Calculated properties

[SOGGA] BaSrLi₂Bi₂Te₆ (space group Pm): electron band mass = 0.19 m_e
[MS-PBEl] SrBeSbH (space group P3m1): electron band mass = 0.47 m_e